{"compound": "Ba5Ag2Ga", "space_group": "I4/mcm", "method": "r²SCAN", "density of states at the Fermi level [per eV per atom]": 0.77}
{"compound": "Sr2SnBi2", "space_group": "P4/mbm, no. 127", "method": "r2SCAN+rVV10", "density of states at the Fermi level [per eV per atom]": 0.56}
{"compound": "ordered W5Ge0.5Si2.5", "space_group": "I422, no. 97", "method": "r²SCAN", "density of states at the Fermi level [per eV per atom]": 0.46}
{"compound": "V3S", "space_group": "P42/nbc", "method": "r²SCAN", "density of states at the Fermi level [per eV per atom]": 0.63}
{"compound": "Ba3YNb2O9", "space_group": "P-3m1, no. 164", "method": "r²SCAN", "density of states at the Fermi level [per eV per atom]": 0.17}
{"compound": "SrCuIn6", "space_group": "P4/mmm, no. 123", "method": "r²SCAN", "density of states at the Fermi level [per eV per atom]": 0.24}
{"compound": "ZrRhGa", "space_group": "Pnma, no. 62", "method": "r²SCAN", "density of states at the Fermi level [per eV per atom]": 0.46}
{"compound": "Sr2Ir3PtSn4", "space_group": "P-4m2, no. 115", "method": "r²SCAN", "density of states at the Fermi level [per eV per atom]": 0.67}